When the reaction [CH3S]* + Ru(tmm)(CO)3 → [CH3S]Ru(tmm)(CO)2* + CO (Ru(tmm)(CO)3 = tricarbonyl(trimethylenemethane)ruthenium) at a full inhibitor layer of methanethiol (bound by MeSH → CH3S* + ½ H2; 6.3 per nm²), less one molecule per cell, on clean Ru(0001) (1.57 nm² cell) is calculated with r2SCAN+rVV10 (remark: not checked against measurements; a spectator ligand has slipped on or left its metal), the energy change of reaction from isolated reactants to adsorbed products is -0.70 eV. We ran optB88-vdW//rev-vdW-DF2 on CCHO* → CCO* + H* on Mo(111) (remark: not checked against measurements) and found that its reaction energy with each species adsorbed separately is -0.18 eV. When the reaction O-H* + MoF6 → O-MoF5* + HF at a full inhibitor layer of butylphosphonic acid (bound by BuPO3H2 + OH* → PC4H10O3* + H2O; 3.4 per nm²), less one molecule per cell, on OH-terminated amorphous SiO2 (4.1 OH nm⁻²) (1.45 nm² cell) is calculated with rev-vdW-DF2//r2SCAN+rVV10 (remark: not checked against measurements; one patch of a glass that a learned potential made; the slab has a lower form), the energy change of reaction from isolated reactants to adsorbed products is 0.18 eV. When the elementary step CH2C* + * → CH2* + C* on Rh(211) is calculated with optB88-vdW//rev-vdW-DF2 (remark: not checked against measurements), the reaction energy with each species adsorbed separately is 0.05 eV. When the reaction Hthd → thd* + H* (by O-H scission; Hthd = 2,2,6,6-tetramethyl-3,5-heptanedione (enol)) on amorphous Al2O3 with 7.2 OH per nm² (2.22 nm² cell) is calculated with ωB97M-V//r2SCAN+rVV10 (remark: not checked against measurements; one patch of a glass that a learned potential made; the slab has a lower form), the energy change of reaction from isolated reactants to adsorbed products is -0.64 eV. We ran r2SCAN+rVV10//rev-vdW-DF2 on the formation of AlH2* and N(CH3)3* from AlH2(N(CH3)3)* on the (110)-oriented W surface (remark: this method puts whole depositions too far uphill) and found that its reaction energy with each species adsorbed separately is 0.56 eV. When the reaction Si-N + H2 → Si-H + H-N of one molecule with one Si-N bond in amorphous phase of Si3N4 (at one 1.74 Å bond picked as typical, with the attacked Si bonded to 4 N, and the leaving N to 3 Si at angles of 93° and 145° to the bond) is calculated with r2SCAN+rVV10 (remark: this method missed its lab check on reaction energies; a learned potential made the glass; the attacked bond doesn't fully break), the energy change on reaction, starting from the free gas and the gas-free glass (negative when favoured) is 1.13 eV.